{"compound": "10-cation-layer rutile (P42/mnm) TiO2(001) slab in vacuum", "system": "2×2 slab, coverage of 4 H2O per 84 Å² on each face", "method": "PBEsol on r²SCAN+rVV10 geometries", "remark": "not checked against measurements; these methods wrongly put other TiO2 phases below rutile", "total energy referenced to the bulk P42/mnm rutile phase and isolated H2O molecules (T = 0 K) [meV per cation]": 74.9}